DFT results

Within r2SCAN+U, monoclinic V3O5 in Cc, No. 9 is found to have a density of 4.82 g/cm³ and an energy above competing phases of 33 meV/atom. Measurements on V3O5 (P2/c) find a density of 4.73 g/cm³. hexagonal NiRu3Rh2 in P-62m, No. 189 was studied in r²SCAN, where its formation energy equals 0.09 eV per atom. tetragonal EuNi2Ru2B4 in P-4, No. 81 was studied in GGA-PBE, where its shear modulus equals 93 GPa and its Young's modulus equals 242 GPa. KCoSe2 in I-42d was studied in r2SCAN+rVV10, where its magnetic moment equals 0.00 μB per atom.